First-principles data

Compound, System, Functional, Remark, E_ads before reaction (negative = bound) [eV], E(product) − E(separated reactants) [eV]
"H-covered Si(001)-2×1, strained by +3.0% in its plane", "reaction SiCl2(g) + H* → SiHCl2* (insertion in a surface bond) at a surface Si atom, in-plane supercell area 2.51 nm²", ωB97M-V//r2SCAN+rVV10, not checked against measurements, -0.64, -1.85